DFT results

a-SiO2 terminated by OH at an areal density of 4.1 nm⁻², band of the Si-O stretch of OH bonded to Si (mixed with the bend of OH bonded to Si; motion of the slab's own bonds; one mode per cell) at the reacting site after the step O-H* + (O)2MoCl3* → (O)3MoCl2* + HCl (earlier: MoCl5 binds at O-H and loses Cl as HCl, then the grafted group loses Cl as HCl to another O-H), simulation cell of 1.5 nm² by r2SCAN+rVV10 (remark: not checked against measurements; one small patch, and a learned potential made the glass; the product may have lower forms) -> per-cell infrared absorption intensity for light polarized normal to the surface 62 km/mol
clean monoclinic HfO2(001) surface, etch step *HfCl + HCl(g) → *HfCl-Cl + H (on 1 O), where Cl is shared with Hf (HCl splitting its H-Cl bond; once the site has reacted with 1 HCl), cell area 1.06 nm² by HSE06-D3(BJ)//r2SCAN+rVV10 (remark: not checked against measurements; the surface is metastable, as it has a lower form) -> reactant adsorption energy before reaction (negative means binding) -0.31 eV, E(product) − E(separated reactants) -1.13 eV